DFT results

| compound | symmetry | case | theory | result | experiment |
|---|---|---|---|---|---|
| ordered Hg0.5Zn0.5Se | No. 186 | P3m1 ordered phase, 50% dissimilar pairs | DFT-PBE | E − E(P3m1 order, 25% unlike pairs) 1.526 meV atom⁻¹ | - |
| ordered Zr0.25Ti0.75O2 | No. 21 | +2.4% biaxial strain in (010), no Poisson relaxation | DFT-PBE | mean distance to the closest neighbouring atom 1.998 Å; minimum first-shell distance around O 1.967 Å; d_max from O to its first coordination shell 2.124 Å | - |
| CdInAlO4 | No. 160 | -1% axial strain in the [0001] direction | DFT-PBEsol | E_strained − E_unstrained 0.734 meV atom⁻¹; uniaxial normal stress (compression negative) -1.920 GPa | - |
| MnFe2Ru2Ni7 | Pmmm | - | MACE-MPA-0 (machine-learned potential) | formation energy from the elements 0.0 eV/atom | - |
| germanium dioxide | No. 56 | +4.5% isotropic strain within the (001) plane | DFT-PBEsol | E_strained − E_unstrained 24.87 meV atom⁻¹; average in-plane stress (tensile positive) 6.007 GPa | - |
| CsAgCl2 | Cmcm | - | PBE0@PBE | calculated VBM–CBM gap 4.6 eV | optical gap = 4.38 eV (powder, indirect, microcrystals grown with NaCl additive (Na/Ag = 0.5), Tauc plot) |
| NbVN2 | P-6 | -3% biaxial strain in the (0001) plane | DFT-PBE | mean density of states in a window of roughly ±0.4 eV centred on EF 0.144 states/eV per atom | - |
| MnSiSb2 | P3m1 | - | DFT-PBE | mean density of states in a window of roughly ±0.2 eV centred on EF 0.482 states/eV per atom; mean Fermi velocity ⟨vF⟩ 4.134 10⁵ m/s; degree of spin polarisation around EF -39.49 %; largest local magnetic moment (spin contribution) 3.225 μ_B | - |
| ordered Hg0.5Cd0.5Se | No. 156 | at 1 GPa | LAK | mean atomic volume 30 Å3/atom | - |
| ordered GaSe0.5S0.5 | - | free-standing 2D crystal | DFT (r2SCAN) | calculated smallest valence-to-conduction band gap at the same k-point 2.922 eV | - |
| ordered Ga0.6Al0.4As | No. 160 | - | DFT (LDA) | calculated smallest valence-to-conduction band gap at the same k-point 0.796 eV | Ga0.6Al0.4As (alloy, F-43m): band gap = 1.92 eV (film, 296 K, band-edge photoluminescence peak energy, composition by AES) |
| Ca3Ag3As2P | No. 190 | - | PET-OMat-S+D3(BJ) (machine-learned potential) | Hill-averaged shear modulus GH 43.29 GPa; Young's modulus (Voigt–Reuss–Hill average) 107.7 GPa; maximum zone-centre vibrational frequency of the computational cell 261.7 1/cm; total energy with respect to the P-62m-ordered phase -3.037 meV atom⁻¹ | - |